| crystal | symmetry | case | method | result | measured |
|---|---|---|---|---|---|
| IrO2 | P42/mnm | - | DFT (PBEsol) | density 11.81 g/cm³; states at Fermi level 0.46 per eV per atom | density 11.7 g/cm³ (tetragonal, 298 K) |
| CsRbCN2 | P-3m1 | - | r2SCAN meta-GGA | density 3.09 g/cm³; energy above competing phases 73 meV/atom; cohesive energy 4.22 eV/atom | - |
| Rb2NaCoCl6 | #71 | - | r2SCAN+U | density 2.94 g/cm³; energy above competing phases 45 meV/atom | - |
| Nb4Fe3 | #191 | - | r2SCAN meta-GGA | density 8.42 g/cm³; energy above competing phases 20 meV/atom; cohesive energy 5.68 eV/atom; states at Fermi level 0.91 per eV per atom | - |
| BaCuSeI | #9 | - | r2SCAN+rVV10 | density 5.41 g/cm³; energy above competing phases 155 meV/atom; cohesive energy 3.92 eV/atom | - |
| PtInSn | #216 | - | r2SCAN meta-GGA | density 10.72 g/cm³; cohesive energy 4.34 eV/atom; states at Fermi level 0.30 per eV per atom | - |
| Lu2Au | P-62m | no spin | r2SCAN meta-GGA | density 12.40 g/cm³; cohesive energy 4.67 eV/atom; states at Fermi level 0.55 per eV per atom | - |
| Cs3AuSe | #62 | - | DFT (PBE) | density 4.00 g/cm³; energy above competing phases 50 meV/atom; cohesive energy 2.29 eV/atom | - |
| LiTlO | #156 | - | r2SCAN meta-GGA | density 7.76 g/cm³; energy above competing phases 112 meV/atom; cohesive energy 3.37 eV/atom | - |
| Lu3Te4 | C2/m | - | r2SCAN+D4 | density 8.01 g/cm³; states at Fermi level 0.286 per eV per atom | - |
| pyrophanite (MnTiO3) | - | - | r2SCAN+U | density 4.59 g/cm³; energy above competing phases -32 meV/atom | density 4.605 g/cm³ (pyrophanite, ilmenite type, 298 K, X-ray diffraction) |
| CuAlGeS4 | I-4 | - | r2SCAN meta-GGA | density 3.39 g/cm³; energy above competing phases 0 meV/atom; cohesive energy 4.04 eV/atom | CuAlGeS4 (tetragonal): density 3.4 g/cm³ (calculated from lattice parameters, X-ray) |